PBEsol predicts that adsorbed atomic F on the (111) surface of Ir (space group Fm-3m) (unreconstructed, with the B step (close-packed, with a triangular microfacet), on the vicinal (332) surface with terraces 12.5 Å wide, one F per 8.1 Å of step, with F at the step, bonded to 2 Ir of the step's edge) has a vertical distance above the unrelaxed step edge of 1.29 angstrom, a lateral distance from the unrelaxed step edge (positive towards the lower terrace) of 0.78 angstrom and a shortest F-Ir interatomic distance of 2.13 angstrom.
RPBE predicts that near-interface V_O, SiO2 on the polar faces of GaN (6.1 Å into the amorphous SiO2 from interface 1, the Ga face, (0001), of GaN against SiO2, total charge 0, reaction: Si-Si + H2 → Si-H + H-Si) (remark: one path at one site in one model; may include a change elsewhere in the stack; not checked against measurements) has an E_a,fwd of 2.15 eV, a reverse energy barrier of 3.83 eV and a total-energy change from initial to final state of -1.68 eV.
r2SCAN+rVV10 gives a surface Hf atom (bonded to 6 O, and to O of the adsorbate; 1.5 Å below the adsorbate-free surface's top heavy atom) beside the adsorbed product of the step O-MoCl4* + H2O → O-MoCl3(OH)* + HCl (earlier: MoCl5 binds at O-H and loses Cl as HCl) on hydroxylated monoclinic HfO2(-111) surface (2.3 terminal OH/nm², 2.3 bridging OH/nm²) (coverage 0.76 × 10¹⁴ cm⁻²) (remark: the product may have lower forms) a length of the shortest hafnium–oxygen bond of 2.05 angstrom, a length of the longest hafnium–oxygen bond of 2.43 angstrom and a Hf–O bond length to the adsorbate of 2.14 angstrom.
PBEsol gives NiAl3 (space group Pnma, No. 62) (Fe3C-type structure (c < a < b), (110)[001] shear, other stress components relaxed) a true (Cauchy) shear stress when sheared by 1.4% of 1.13 GPa, a true (Cauchy) shear stress when sheared by 3.5% of 2.77 GPa, a true (Cauchy) shear stress when sheared by 7% of 5.21 GPa, a true (Cauchy) shear stress when sheared by 10.5% of 7.04 GPa, a true (Cauchy) shear stress when sheared by 12.2% of 7.77 GPa and a true (Cauchy) shear stress when sheared by 14% of 8.28 GPa.
HISS predicts that a Ge dangling bond (backed by three Si) with N in place of the Ge near the interface of SiO2 on relaxed Si0.75Ge0.25(001) (0.6 Å deep in Si0.75Ge0.25, measured from interface 2) (remark: one site in one model; not checked against measurements) has a passivation reaction energy (negative if exothermic) exchanging atoms with N2 molecules and Ge (Fermi level at mid-gap of Si0.75Ge0.25) of -1.26 eV.
rev-vdW-DF2 predicts that the reaction MoCp(CO)2(NO)* → Mo(CO)2(NO)* + (Cp)* on Mo(110) precovered with 11.4 O per nm² (1.75 nm² cell) (remark: this method missed its lab check on clean surfaces' barriers; the layer has a lower arrangement that the search missed; the layer rearranges into a higher form than its reference, and a lower one may exist; the clean surface's value is doubtful) has a TS energy shift, covered minus clean surface, gas-referenced of 3.76 eV.
LAK on r2SCAN geometries predicts that an In atom (bonded to 5 O; to 4 O without the defect; 2.83 Å from the defect) at interstitial H (charge +1; as a hydroxyl; nearest metals In at 2.5 Å, Zn at 2.5 Å, In at 2.6 Å, In at 2.8 Å and In at 3.0 Å) in amorphous InGaZnO_x (In/Ga/Zn molar ratio 4/1/1) (remark: such values missed their lab check, which had only other elements; a learned potential made the glass) has a ¹¹⁵In quadrupolar coupling constant C_Q of -268 MHz.
RPBE//rev-vdW-DF2 gives Ti(C6H6)2(NH3) adsorbed on N/Ti-terminated TiN(100) (remark: the same calculation in rev-vdW-DF2 missed its lab check) an E_form using solid Ti and CH4, NH3 and H2 gases as references of 15.26 eV.
HSE06 ΔSCF on r2SCAN+rVV10 geometries gives an N atom (in NH2; bonded to 2 H, and to In of the surface) of the adsorbed product of the step NH3 → NH2* + H* (NH3 dissociates at a bond to H) on bare InAs(110) surface (coverage 0.64 × 10¹⁴ cm⁻²) (remark: not checked against measurements; the product may have lower forms) a N 1s CLS relative to N coordinated to 3 H in an isolated NH3 molecule of -4.12 eV.
LAK on r2SCAN geometries predicts that an O atom (neighbours Ga at 1.80 Å (which has 4 O), Ga at 1.86 Å (5 O), In at 2.33 Å (6 O); 2.6 Å from the defect) at an O vacancy (charge 0; the missing O was bonded to 3 Ga; nearest metals Ga at 1.6 Å, Ga at 2.0 Å, Ga at 2.1 Å, In at 3.3 Å and Ga at 3.4 Å) in amorphous In-Ga-O with In:Ga = 1:2 (remark: such values missed their lab check; a learned potential made the glass; includes a lasting rearrangement of the glass) has a C_Q(¹⁷O) of -6.53 MHz and an asymmetry parameter η of the electric field gradient tensor of 0.59.
r2SCAN+rVV10 gives an isolated Fe adatom on the bare TaC(100) surface (remark: this method missed its lab check on metal adatoms) an energy of adsorption from the free atom (negative for stable adsorption) of -3.173 eV.
HSE06 ΔSCF predicts that an O atom (bonded to 1 C at 1.26 Å and 1 Si at 1.74 Å with an angle of 134°; bonded to the added C; 1.2 Å into the amorphous SiO2 from the interface) at interstitial C (charge 0; 1.1 Å into the amorphous SiO2 from the interface) in a stack of SiO2/4H-SiC(1-100) interface (remark: atoms' shifts narrowly missed their lab check; one small model of the interface) has a ΔBE (O 1s, same atom, with defect minus without) of 1.87 eV.